First-principles data

According to HSE06, Fe on W's site beside a vacancy of Se in free-standing monolayer 2H-WSe2 has a preferred charge state when the Fermi level lies at the middle of the band gap of 0.00 e, a highest stable charge state of 1 e and a most negative stable charge state of -1 e.